{"compound": "interstitial F at the Σ9 (221)[1-10] symmetric tilt grain boundary in CsCl-type RuAl", "system": "3.75 solute atoms per nm²", "method": "PBEsol + Landauer transport", "remark": "the same calculation in r2SCAN missed its lab check on pure metals' clean boundaries; may not be converged", "ΔγGB (specific resistance change from the clean GB) [fΩ m²]": 0.461, "AR [fΩ m²]": 1.28, "mean reflection coefficient for electrons [%]": 63.8, "conductance per area from the Landauer formula [×10¹⁵ S/m²]": 0.4989}
{"compound": "aqueous-phase [Co(NO₃)(H₂O)₅]2+", "system": "octahedral, singlet, ligand bound by 1 O; ligand, in any protonation state: nitrate", "method": "ωB97M-V/SMD//B3LYP-D4 with no outer waters", "energy of the highest occupied molecular orbital [eV]": -11.414, "lowest unoccupied molecular orbital (LUMO) energy (state may be diffuse) [eV]": -1.457, "continuum solvation energy [kJ mol⁻¹]": -1039.5, "total dipole moment (COM origin) [D]": 18.71}
{"compound": "reaction of HfF₄ with N₂H₄ to form Hf(NH₂NH)F₃ and HF in the gas phase", "method": "collision-limit rate theory on PBE0-D3(BJ)//ωB97X-D3(BJ)", "remark": "the same calculation in ωB97M-V missed its lab check on rates; no saddle was found, and the real rate may be far lower; a second search found a slower path, over a saddle", "log10 of an upper bound on the high-pressure-limit rate coefficient in cm³ molecule⁻¹ s⁻¹ at 100 °C": -17.8, "log10 of an upper bound on the high-pressure-limit rate coefficient in cm³ molecule⁻¹ s⁻¹ at 200 °C": -16.0, "log10 of an upper bound on the high-pressure-limit rate coefficient in cm³ molecule⁻¹ s⁻¹ at 300 °C": -14.9, "log10 of an upper bound on the high-pressure-limit rate coefficient in cm³ molecule⁻¹ s⁻¹ at 400 °C": -14.0}
{"compound": "Al on In's site near the interface of amorphous HfO2 on amorphous In3GaZn2O8", "system": "1.5 Å into the amorphous In3GaZn2O8 from interface 1", "method": "HSE06", "remark": "one site in one model; the glass itself may hold the carrier; includes a wider rearrangement of the stack; this method missed its lab check", "ε(+2/0) − E_VBM, a-In₃GaZn₂O₈ [eV]": 0.90}